Task: estimate the rev-vdW-DF2 result for Ag3Ta (No. 221) (+1.5% uniaxial strain parallel to [111]).
Answer: density of states within about 0.2 eV of the Fermi level 1.900 states/eV per atom

Q: What does vdW-DF-cx give for BN2Sb (No. 187)?
A: The density of states within about 0.2 eV of the Fermi level is 0.418 states/eV per atom.

Task: estimate the PBE result for BCTaW (No. 187).
Answer: density of states within about 0.2 eV of the Fermi level 0.430 states/eV per atom and mean Fermi velocity 5.877 10⁵ m/s

Task: estimate the AM05 result for NiRhAsBi (P3m1).
Answer: density of states within about 0.2 eV of the Fermi level 0.684 states/eV per atom and mean Fermi velocity 4.992 10⁵ m/s

Task: estimate the PBE result for MnNiP (No. 189).
Answer: density of states within about 0.2 eV of the Fermi level 0.637 states/eV per atom, spin polarisation near the Fermi level -51.96 % and largest spin moment on one atom 2.360 μB

Task: estimate the PBE result for Ni3PtRu4 (No. 123) (lattice parameters set to Fe4PtNi3 values).
Answer: density of states within about 0.2 eV of the Fermi level 1.260 states/eV per atom

Q: What does PBE+D3(BJ) give for NbS2 (niobium(IV) sulfide) (No. 164)?
A: The density of states within about 0.2 eV of the Fermi level is 0.539 states/eV per atom, the mean Fermi velocity is 4.854 10⁵ m/s, the Drude plasma energy (mean over directions) is 4.579 eV, the Drude plasma energy (in the basal plane) is 5.215 eV, the Drude plasma energy (along c) is 2.918 eV and the resistivity times mean free path, ρλ (mean over directions) is 12.78 10⁻¹⁶ Ω m².

Q: What does PBEsol give for Hf3N4Ti (No. 221) (-1.2% uniaxial strain parallel to [111])?
A: The density of states within about 0.2 eV of the Fermi level is 0.360 states/eV per atom, the energy relative to the unstrained cell is 1.587 meV/atom and the uniaxial stress, positive in tension is -3.971 GPa.